[MACE-MPA-0 (machine-learned potential)] ZrRuAuZn in I-4m2: heat of formation = -0.35 eV/atom